First-principles data

1. Pnma YF3(101) on C2/c GdNbO4(010): r2SCAN+rVV10 work of interfacial separation 0.93 J m⁻², d_min (film–substrate) 2.22 Å, interfacial dipole energy -0.09 eV
2. F-43m ZnS(100) on Pm-3m RbGeI3(100): r2SCAN+rVV10 work of interfacial separation 0.45 J m⁻², d_min (film–substrate) 2.38 Å, interfacial dipole energy -1.71 eV
3. YN (100) [Fm-3m] deposited on CdS (110) [F-43m]: r2SCAN+rVV10 work of interfacial separation 0.73 J m⁻², d_min (film–substrate) 2.31 Å, interfacial dipole energy -1.61 eV
4. MoTe2 (0001) [P63/mmc] deposited on SnS (100) [Pnma]: r2SCAN+rVV10 work of interfacial separation 0.38 J m⁻², d_min (film–substrate) 3.60 Å, interfacial dipole energy 0.03 eV
5. RuGa2 (111) [Fddd] deposited on Ba3V2O8 (01-12) [R-3m]: r2SCAN+rVV10 work of interfacial separation 0.91 J m⁻², d_min (film–substrate) 1.88 Å, interfacial dipole energy 1.96 eV
6. AgInTe2 (110) [I-42d] deposited on MoTe2 (0001) [P63/mmc]: r2SCAN+rVV10 work of interfacial separation 0.21 J m⁻², d_min (film–substrate) 3.59 Å, interfacial dipole energy 0.01 eV
7. Os (0001)/MgO (110) (rock salt type) stack: r2SCAN+rVV10 (remark: this method failed a lab check: a work of adhesion's change between two substrates) work of separation (WoS) 2.36 J m⁻², work of adhesion (lesser of the work of separation and twice the metal surface energy) 2.36 J m⁻², θ_c 111 deg
8. TbAsO4 (100) [I41/amd] deposited on CdSe (10-10) [P63mc]: r2SCAN+rVV10 work of interfacial separation 0.37 J m⁻², d_min (film–substrate) 2.37 Å, interfacial dipole energy -0.76 eV
9. ZnSe (100) [F-43m] deposited on CuBr (100) [F-43m], fit 2: r2SCAN+rVV10 work of separation (WoS) 1.38 J m⁻², closest approach of atoms across the junction 2.32 Å, dipole at the interface 0.13 eV
10. LaMg3 (111) [Fm-3m] deposited on Ta2C (0001) [P-3m1]: r2SCAN+rVV10 work of interfacial separation 2.95 J m⁻², d_min (film–substrate) 2.89 Å, work function of LaMg3 minus that of Ta2C -1.38 eV
11. Pd2Si (0001) [P-62m] deposited on CeO2 (111) [Fm-3m]: r2SCAN+rVV10 (remark: this method failed a lab check: work of separation) work of interfacial separation 1.69 J m⁻²
12. Ga (100) [Cmce] deposited on GeSe (100) [Pnma]: r2SCAN+rVV10 (remark: this method failed a lab check: work of separation) work of interfacial separation 0.55 J m⁻²
13. Pm-3m FeNi3(110) on I41/amd Sn(110): r2SCAN+rVV10 work of interfacial separation 3.08 J m⁻², d_min (film–substrate) 2.51 Å, work function of FeNi3 minus that of Sn -0.21 eV
14. Pd (001)/HfO2 (110) (polar orthorhombic hafnia structure) stack: r2SCAN+rVV10 (remark: this method failed a lab check: a work of adhesion's change between two substrates) work of separation (WoS) 1.65 J m⁻², work of adhesion (lesser of the work of separation and twice the metal surface energy) 1.65 J m⁻², θ_c 102 deg
15. BaSe3 (101) [P-421m] deposited on InSe (0001) [P63/mmc]: r2SCAN+rVV10 work of interfacial separation 0.28 J m⁻², d_min (film–substrate) 3.08 Å, interfacial dipole energy -0.10 eV
16. P63/mmc WSe2(0001) on R-3 MgPSe3(0001): r2SCAN+rVV10 work of interfacial separation 0.28 J m⁻², d_min (film–substrate) 3.63 Å, interfacial dipole energy 0.00 eV
17. NiGe (001) [Pnma] deposited on PdSb2 (100) [Pa-3]: r2SCAN+rVV10 work of interfacial separation 1.55 J m⁻², d_min (film–substrate) 2.50 Å, work function of NiGe minus that of PdSb2 -0.04 eV
18. Ta2N (11-2-1) [P-31m] deposited on LiZn (110) [Fd-3m]: r2SCAN+rVV10 work of interfacial separation 2.45 J m⁻², d_min (film–substrate) 2.04 Å, work function of Ta2N minus that of LiZn 0.45 eV
19. Nb3Au (100) [Pm-3n] deposited on NbC (100) [Fm-3m]: r2SCAN+rVV10 work of interfacial separation 2.92 J m⁻², d_min (film–substrate) 2.09 Å, work function of Nb3Au minus that of NbC 0.04 eV
20. PbTiO3 (100) [Pm-3m] deposited on BN (100) [F-43m]: r2SCAN+rVV10 work of interfacial separation 2.92 J m⁻², d_min (film–substrate) 1.37 Å, interfacial dipole energy -0.77 eV
21. MnS (100) [Fm-3m] deposited on ScAlN2 (010) [Pmc21] [wurtzite (10-10)]: r2SCAN+rVV10 work of interfacial separation 1.53 J m⁻², d_min (film–substrate) 1.95 Å, interfacial dipole energy 1.36 eV
22. Ag (100) [Fm-3m] deposited on IrAs3 (100) [Im-3]: r2SCAN+rVV10 (remark: this method failed a lab check: work of separation) work of interfacial separation 1.42 J m⁻²
23. Ni (100) [Fm-3m] deposited on SrSiO3 (100) [C2/c]: r2SCAN+rVV10 (remark: this method failed a lab check: work of separation) work of interfacial separation 0.95 J m⁻²
24. AlF3 (0001) [R-3c] deposited on CdAs2 (100) [I4122]: r2SCAN+rVV10 work of interfacial separation 0.67 J m⁻², d_min (film–substrate) 2.21 Å, interfacial dipole energy 3.00 eV
25. Pd7Se4 (100) [P21212] deposited on SnO (001) [P4/nmm]: r2SCAN+rVV10 (remark: this method failed a lab check: work of separation) work of interfacial separation 1.39 J m⁻²
26. AlN (11-20) [P63mc] deposited on Sr2Sn (100) [Pnma]: r2SCAN+rVV10 work of interfacial separation 0.92 J m⁻², d_min (film–substrate) 2.53 Å, interfacial dipole energy 1.18 eV
27. Te (10-10) [P3121] deposited on Cu2ZnGeS4 (110) [I-42m]: r2SCAN+rVV10 work of interfacial separation 0.45 J m⁻², d_min (film–substrate) 2.50 Å, interfacial dipole energy -0.75 eV
28. TiGa3 (112) [I4/mmm] deposited on B6O (01-12) [R-3m]: r2SCAN+rVV10 (remark: this method failed a lab check: work of separation) work of interfacial separation 3.02 J m⁻²
29. Ag (001)/Ti2N (101) (anti-rutile type) stack: r2SCAN+rVV10 work of separation (WoS) 2.41 J m⁻², work of adhesion (lesser of the work of separation and twice the metal surface energy) 2.41 J m⁻², θ_c 30 deg, interfacial distance 2.05 Å
30. Ba (110)/Ga-terminated Ti2GaC (0001) (211 MAX type) stack: r2SCAN+rVV10 work of separation (WoS) 1.85 J m⁻², work of adhesion (lesser of the work of separation and twice the metal surface energy) 0.80 J m⁻², θ_c 0 deg, interfacial distance 2.26 Å
31. ZrOS (110) [P213] deposited on CaCN2 (11-20) [R-3m]: r2SCAN+rVV10 work of interfacial separation 1.19 J m⁻², d_min (film–substrate) 2.20 Å, interfacial dipole energy 1.62 eV
32. NiAl(110) on La2SiO5(100) (X1 oxyorthosilicate structure): r2SCAN+rVV10 (remark: this method failed its lab check) work of separation (WoS) 0.90 J m⁻², work of adhesion (lesser of the work of separation and twice the metal surface energy) 0.90 J m⁻², θ_c 123 deg